Randomly distributed C interstitials in cobalt aluminide in Pm-3m, cubic (11.8 per 100 lattice sites, begun with parallel moments) was studied in LDA on PBEsol geometries (remark: a cell changed shape, which a film might not allow; not fully relaxed), where its average magnitude of the atomic magnetic moments equals 0.07 Bohr magnetons and its maximum magnitude of the on-site magnetic moment equals 0.57 Bohr magnetons.